Calculated properties

formula; symmetry; theory; Pugh's ductility index (B/G); longitudinal speed of sound [km s⁻¹]; shear sound velocity [km s⁻¹]; Debye velocity [km s⁻¹]; Θ_D [K]; minimal lattice thermal conductivity (k_min) [W m⁻¹ K⁻¹]
NaMn3Cl8; C2/m, No. 12; r2SCAN+U+rVV10; 1.85; 3.49; 1.96; 2.18; 228; 0.51